Calculated properties

With r2SCAN meta-GGA, we obtain for the Cl(Se)–Hᵢ center in 2H-WSe₂ (space group P6₃/mmc) (2H polytype, at the measured lattice, charge 0, atom: Se with 3 W at 2.50 to 2.54 Å, 3.8 Å from the defect) a Bader charge of Se (ground state) of -0.56 e and a change in the Bader charge of Se (from the perfect crystal) of -0.02 e.